First-principles data

pristine Al(111), Si atom (bonded to H and 3 Cl, and to Al of the surface) of intact adsorbed SiHCl3, coverage 0.91 per nm²
functional: RPBE ΔSCF on r2SCAN+rVV10 geometries
remark: its lab check passed, but had no case like this; partly dissociated, with a bond stretched by over 18%; at best metastable, as a reacted form is lower
BE(Si 2p3/2) relative to the Fermi edge with single-line experimental calibration: 100.89 eV

bare Si0.5Ge0.5(100), with buckled dimers (p(2×2)), surface Si atom (bonded to 2 Ge, and to O and Ru of the adsorbate; 0.1 Å below the adsorbate-free surface's top heavy atom) beside reacted RuO4 (split into ORu (on Ge and Si), 2 × O (on Ge and Si) and O (on Si)), coverage 0.82 per nm²
functional: PBEsol ΔSCF on r2SCAN+rVV10 geometries
remark: its lab check passed, but had no case like this; one random arrangement of the alloy; other products may be lower
BE(Si 2p3/2) relative to E_vac of the surface prior to adsorption (single-line experimental calibration): 105.21 eV
Si 2p3/2 BE shift from the substrate signal: 0.92 eV

clean NiSi(010) (Pnma setting, b the shortest axis), surface Si atom (bonded to 4 Ni and Si, and to O of the adsorbate; 0.1 Å above the adsorbate-free surface's top heavy atom; one of 2 alike) beside intact adsorbed SO2, coverage 0.89 per nm²
functional: PBEsol ΔSCF on r2SCAN+rVV10 geometries
remark: its lab check passed, but had no case like this; the thin slab distorts; the surface is metastable, as it has a lower form
BE(Si 2p3/2) relative to the Fermi edge with single-line experimental calibration: 100.00 eV
Si 2p3/2 BE shift from the substrate signal: 0.24 eV

hydroxylated m-ZrO₂(1̄11) at a bridging OH coverage of 4.5 nm⁻², Si atom (bonded to 3 H and N; one of 2 alike) of intact adsorbed trisilylamine, coverage 0.75 per nm²
functional: HSE06 ΔSCF on r2SCAN+rVV10 geometries
remark: its lab check passed, but had no case like this
BE(Si 2p3/2) relative to E_vac of the surface prior to adsorption (single-line experimental calibration): 105.57 eV

unpassivated silicon (100) in the p(2×2) tilted-dimer structure, surface Si atom (bonded to 3 Si, and to N of the adsorbate; 0.2 Å below the adsorbate-free surface's top heavy atom) beside reacted SiH2(NEt2)2 (split into C4H12NSi (on Si) and C4H10N (on Si)), coverage 0.42 per nm²
functional: r2SCAN ΔSCF on r2SCAN+rVV10 geometries
remark: its lab check passed, but had no case like this; other products may be lower
BE(Si 2p3/2) relative to E_vac of the surface prior to adsorption (single-line experimental calibration): 104.57 eV
Si 2p3/2 BE shift from the substrate signal: 0.32 eV
initial-state part of BE(Si 2p3/2) − BE(substrate Si 2p3/2): 0.10 eV
final-state component of the Si 2p3/2 CLS (referenced to the substrate line): 0.22 eV

clean (001) face of TiSi₂ in the C54 structure, Si atom (in SiH2; bonded to 2 H, and to 2 Si and 2 Ti of the surface) of reacted SiH3Cl (split into SiH3 (on Si and Ti) and Cl (on Ti)), coverage 0.64 per nm²
functional: RPBE ΔSCF on r2SCAN+rVV10 geometries
remark: its lab check passed, but had no case like this; the thin slab distorts; the surface is metastable, as it has a lower form; other products may be lower
BE(Si 2p3/2) relative to the Fermi edge with single-line experimental calibration: 100.01 eV
Si 2p3/2 BE shift from the substrate signal: 0.93 eV

bare, unpassivated (110) GaAs, Si atom (bonded to 2 N and 2 C) of intact adsorbed SiMe2(NMe2)2, coverage 0.74 per nm²
functional: HSE06 ΔSCF on r2SCAN+rVV10 geometries
remark: its lab check passed, but had no case like this
BE(Si 2p3/2) relative to E_vac of the surface prior to adsorption (single-line experimental calibration): 106.47 eV

bare β-Si3N4(0001), surface Si atom (bonded to 3 N, and to C of the adsorbate; 0.3 Å below the adsorbate-free surface's top heavy atom) beside reacted Pt(MeCp)Me3 (split into C9H15Pt (on N and Si) and H (on N)), coverage 0.67 per nm²
functional: HSE06 ΔSCF on r2SCAN+rVV10 geometries
remark: its lab check passed, but had no case like this; the surface is metastable, as it has a lower form; other products may be lower
BE(Si 2p3/2) relative to E_vac of the surface prior to adsorption (single-line experimental calibration): 106.39 eV
Si 2p3/2 BE shift from the substrate signal: -0.42 eV

a-SiO₂ functionalized with OH at 4.1 groups/nm², Si atom (in C3H9OSi; bonded to H, O and C, and to O of the surface) of the adsorbed product of the step O-H* + SiHMe(OEt)2 → O-SiHMe(OEt)* + EtOH, coverage 0.69 per nm²
functional: r2SCAN ΔSCF on r2SCAN+rVV10 geometries
remark: its lab check passed, but had no case like this; one small patch, and a learned potential made the glass; the surface is metastable, as it has a lower form; the product may have lower forms
BE(Si 2p3/2) relative to E_vac of the surface prior to adsorption (single-line experimental calibration): 107.51 eV
Si 2p3/2 BE shift from the substrate signal: -1.35 eV
initial-state part of BE(Si 2p3/2) − BE(substrate Si 2p3/2): -1.40 eV
final-state component of the Si 2p3/2 CLS (referenced to the substrate line): 0.05 eV

F-terminated amorphous Al₂O₃ (7.2 F nm⁻²), Si atom (bonded to H and 3 Cl) of intact adsorbed SiHCl3, coverage 0.90 per nm²
functional: HSE06 ΔSCF on r2SCAN+rVV10 geometries
remark: its lab check passed, but had no case like this; one small patch, and a learned potential made the glass; the surface is metastable, as it has a lower form; at best metastable, as a reacted form is lower
BE(Si 2p3/2) relative to E_vac of the surface prior to adsorption (single-line experimental calibration): 109.73 eV

pristine Cu(111), Si atom (bonded to 3 N and C) of intact adsorbed SiMe(NMe2)3, coverage 1.14 per nm²
functional: r2SCAN ΔSCF on r2SCAN+rVV10 geometries
remark: its lab check passed, but had no case like this; the hole is probably overscreened in this small cell
BE(Si 2p3/2) relative to the Fermi edge with single-line experimental calibration: 102.08 eV

bare Cu2O(111), Si atom (in SiH3; bonded to 3 H, and to 3 Cu of the surface) of reacted Si2H6 (split into SiH3 (on Cu and O) and SiH3 (on Cu)), coverage 0.81 per nm²
functional: HSE06 ΔSCF on r2SCAN+rVV10 geometries
remark: its lab check passed, but had no case like this; another termination may be more stable; the surface is metastable, as it has a lower form; includes a rearrangement of the slab; other products may be lower
BE(Si 2p3/2) relative to E_vac of the surface prior to adsorption (single-line experimental calibration): 105.57 eV